| formula | space group | theory | result |
|---|---|---|---|
| IrCrYO6 | P-31c | r²SCAN+U | rms thermal displacement of Y atoms parallel to c at 298 K 0.065 Å; u_rms,⊥c(Y, 298 K) 0.078 Å; rms thermal displacement of Cr atoms parallel to c at 298 K 0.071 Å; u_rms,⊥c(Cr, 298 K) 0.062 Å; rms thermal displacement of Ir atoms parallel to c at 298 K 0.064 Å; u_rms,⊥c(Ir, 298 K) 0.055 Å |
| CsMnGa2(PO4)3·2H2O | C2/c | r²SCAN+U | u_rms(P) along a at 298 K 0.073 Å; root-mean-square displacement of phosphorus atoms along b at 298 K 0.077 Å; rms thermal displacement of P atoms parallel to c at 298 K 0.072 Å; u_rms(O) along a at 298 K 0.107 Å; root-mean-square displacement of oxygen atoms along b at 298 K 0.103 Å; rms thermal displacement of O atoms parallel to c at 298 K 0.107 Å |